First-principles data

formula & symmetry & system & functional & remark & result \\
\hline
RhPt2Pd & P4/mmm & - & PET-OMat-S (machine-learned potential) & - & c$_{44}$ 83.96 GPa; Poisson's ratio ν$_{H}$ in the Hill approximation 0.359; v$_{L}$ (polycrystal) 4.306 km s⁻¹; v$_{t}$ (polycrystal) 2.017 km s⁻¹; Debye temperature from elastic constants 273.5 K \\
RuPd$_{2}$NiGe$_{2}$ & P$\bar{4}$m2, No. 115 & [001] axis strained by +1.5%, remaining dimensions unchanged & PET-OMat-S (machine-learned potential) & without LO-TO splitting & highest-frequency Γ mode without LO–TO splitting 260 1/cm \\
Hg$_{4}$Se$_{3}$S & Amm2, No. 38 & under 1 GPa pressure & MACE-MPA-0 (machine-learned potential) & - & average volume per atom 30.8 A^3/atom \\
ZnSnCl6 & R-3 & - & LDA & without LO-TO splitting & highest-frequency Γ mode without LO–TO splitting 304 1/cm \\